DFT results

Calculations on H interstitial near the amorphous ZrO2/amorphous Al2O3 interface (2.7 Å into the amorphous Al2O3 from interface 1, bonded to 1 O at charge +1, bonded to 1 Al at charge -1) with DFT-r2SCAN (remark: one site in one model; shallow levels aren't counted) yield a stable charge with the Fermi level at the VBM of amorphous ZrO2 of 1 e and a stable charge with the Fermi level at the CBM of amorphous ZrO2 of -1 e.
With TASK, we obtain for oxygen vacancy near the a-ZrO2/a-SiO2 interface (0.3 Å into the amorphous ZrO2 from interface 1, at a site bonded to 1 Si + 1 Zr) (remark: one site in one model; shallow levels aren't counted; a lower structure may be missing) a stable charge with the Fermi level at the VBM of amorphous ZrO2 of 2 e and a stable charge with the Fermi level at the CBM of amorphous ZrO2 of 0.00 e.